Simulation summary

At the r2SCAN meta-GGA level, rhombohedral Fe4Co8Ga3Ge (space group No. 166) shows a net magnetization of 1.3 μ_B/atom.
According to r2SCAN meta-GGA, Fe3IrPd12 (space group P4/mmm) has a Js of 0.79 T and a spin polarisation P(EF) of -52 %.
According to r2SCAN shifted to the HSE06 gap with spin–orbit coupling, orthorhombic Na2PbTeSe (space group No. 63) has a computed absorption threshold measured from the band-gap energy of 0.57 eV, a direct-transition absorption onset at α = 10 × 10⁴ cm⁻¹ of 1.75 eV, an absorption coefficient at 589 nm from direct transitions of 31 per μm and a maximum theoretical PV efficiency for a 0.5-micrometer-thick absorber (direct absorption only) of 7.6 %.
At the r2SCAN meta-GGA level, rhombohedral BaAgAu4In2 (space group No. 166) shows a Ba-5d N(EF) per eV per Ba atom of 0.52, an Ag-4d N(EF) per eV per Ag atom of 0.043, an Au-5d N(EF) per eV per Au atom of 0.076, an In-5s N(EF) per eV per In atom of 0.12 and an In-5p N(EF) per eV per In atom of 0.62.